{"compound": "trigonal Y₂ZrRh₃(101̄0)", "space_group": "No. 164", "system": "4.1 Å film", "method": "MS-B86bl", "work function [eV]": 2.83}